DFT results

* Pd13Cu3 (space group Amm2), neutral point defect Pd_Cu (next to 2 Cu and 10 Pd), 32-atom cell: r²SCAN average nearest-neighbor outward relaxation at the defect site 0.033 Å, max. displacement of host atoms 0.064 Å
* Y3Ir7B2 (space group C2/m), neutral point defect v_Ir (6-fold site), 36-atom cell: r²SCAN average nearest-neighbor outward relaxation at the defect site 0.009 Å, max. displacement of host atoms 0.087 Å
* MgTiPt6 (space group P4/mmm), neutral point defect Pt_Mg, 32-atom cell: r²SCAN average nearest-neighbor outward relaxation at the defect site 0.003 Å, max. displacement of host atoms 0.032 Å
* Sr8PtBi5 (space group I-4), neutral Sr vacancy (3-fold site), 28-atom cell: r²SCAN average nearest-neighbor outward relaxation at the defect site -0.640 Å, max. displacement of host atoms 2.018 Å
* Rb2CaCl2I2 (space group I4/mmm), neutral Cl vacancy, 35-atom cell: r²SCAN average nearest-neighbor outward relaxation at the defect site -0.179 Å, max. displacement of host atoms 0.179 Å
* Au5GaSn4 (space group P1), neutral Au vacancy (site 4 of 5), 30-atom cell: r²SCAN average nearest-neighbor outward relaxation at the defect site 0.033 Å, max. displacement of host atoms 0.383 Å
* BaRh2P2 (space group I4/mmm), neutral point defect Rh_P, 25-atom cell: r²SCAN average nearest-neighbor outward relaxation at the defect site -0.076 Å, max. displacement of host atoms 0.363 Å
* ZnCrAlS4 (space group Imma), neutral S vacancy (next to 1 Al, 2 Cr and 1 Zn), 28-atom cell: r²SCAN average nearest-neighbor outward relaxation at the defect site -0.206 Å, max. displacement of host atoms 1.037 Å
* MgCd6Se6Te (space group R3m), neutral point defect v_Cd (site 3 of 6), 42-atom cell: r²SCAN average nearest-neighbor outward relaxation at the defect site -0.154 Å, max. displacement of host atoms 0.222 Å
* LaTeO4F (space group C2/m), neutral point defect v_O (site 3 of 3), 28-atom cell: HSE average nearest-neighbor outward relaxation at the defect site -0.217 Å, max. displacement of host atoms 0.444 Å
* HfTaPd6 (space group P63/mmc), neutral point defect Pd_Ta, 48-atom cell: r²SCAN average nearest-neighbor outward relaxation at the defect site 0.045 Å, max. displacement of host atoms 0.048 Å
* GdAl3C3 (space group P63/mmc), neutral point defect v_C (3-fold site), 42-atom cell: GGA-PBEsol average nearest-neighbor outward relaxation at the defect site 0.209 Å, max. displacement of host atoms 0.276 Å
* In6GaP4As3 (space group Cm), neutral point defect v_As (site 1 of 3), 28-atom cell: r²SCAN average nearest-neighbor outward relaxation at the defect site -0.185 Å, max. displacement of host atoms 0.499 Å
* Nb2Mo3N5 (space group P-6m2), neutral point defect v_Mo (site 1 of 2), 40-atom cell: r²SCAN average nearest-neighbor outward relaxation at the defect site 0.058 Å, max. displacement of host atoms 0.133 Å
* KNaTa2O6 (space group Amm2), neutral point defect v_Na, 40-atom cell: r²SCAN average nearest-neighbor outward relaxation at the defect site 0.052 Å, max. displacement of host atoms 0.114 Å
* Sr3Ag8In3 (space group C2/m), neutral point defect v_Ag (6-fold site), 28-atom cell: r²SCAN average nearest-neighbor outward relaxation at the defect site 0.012 Å, max. displacement of host atoms 0.188 Å
* GaAl3Sb4 (space group Pm), neutral point defect v_Al (site 1 of 3), 32-atom cell: r²SCAN average nearest-neighbor outward relaxation at the defect site -0.258 Å, max. displacement of host atoms 0.281 Å
* Na16Ba6N (space group Im-3m), neutral point defect v_Na (8-fold site), 46-atom cell: r²SCAN average nearest-neighbor outward relaxation at the defect site -0.064 Å, max. displacement of host atoms 0.148 Å
* HfTi2GeO8 (space group Pm), neutral point defect v_O (site 7 of 8), 24-atom cell: HSE average nearest-neighbor outward relaxation at the defect site -0.061 Å, max. displacement of host atoms 0.258 Å
* Cd2HgSe2Te (space group Cm), neutral point defect Te_Se (next to 3 Cd and 1 Hg), 36-atom cell: HSE average nearest-neighbor outward relaxation at the defect site 0.128 Å, max. displacement of host atoms 0.144 Å
* Cd2Hg3ZnS6 (space group P3m1), neutral point defect v_Hg (site 2 of 3), 48-atom cell: r²SCAN average nearest-neighbor outward relaxation at the defect site -0.175 Å, max. displacement of host atoms 0.190 Å
* ScAlN2 (space group Pmm2), neutral point defect v_Al (site 1 of 3), 48-atom cell: r²SCAN average nearest-neighbor outward relaxation at the defect site 0.204 Å, max. displacement of host atoms 0.249 Å
* Zr10NiSnSb4 (space group C2), neutral point defect Ni_Zr (6-fold site), 32-atom cell: r²SCAN average nearest-neighbor outward relaxation at the defect site -0.061 Å, max. displacement of host atoms 0.139 Å
* Ca4GaP (space group P4/mmm), neutral Ga-on-P antisite, 24-atom cell: r²SCAN average nearest-neighbor outward relaxation at the defect site 0.009 Å, max. displacement of host atoms 0.019 Å